First-principles data

TaN (P-6m2), decohesion at a (10-10) layer of carbon atoms substituting for nitrogen, WC-type, C at 2.95 atoms/nm² (1 per 4 primitive cells of the plane), neutral cell, cleavage between planes 1.70 Å apart, N outermost on one fracture face and Ta on the other by r2SCAN (remark: not checked against measurements; r2SCAN probably overstates the clean faces' magnetism; the clean faces are a reconstruction, which may need heat to form) -> change in the relaxed work of separation per C atom (its segregation energy from the crystal to the new surface, negative if it embrittles) 0.17 eV, relative change in the relaxed work of separation (from the pure crystal's) 2.0 %, relaxed work of separation (both faces together) 4.25 J/m²